Simulation summary

With r2SCAN+rVV10, we obtain for a lone Cu adatom on the Al-alloyed Mo(110) surface, with Al in 25% of top-layer sites (remark: the added element's arrangement is assumed) an adatom–Mo bond length (shortest) at the most stable site of 2.50 angstrom, an adatom z coordinate at its ground-state site, with the clean surface's topmost atom at z = 0 of 1.67 angstrom, a Bader charge at the most stable site of -0.31 e and an absolute value of the Hirshfeld-projected spin moment on the adatom, most stable site of 0.00 μ_B.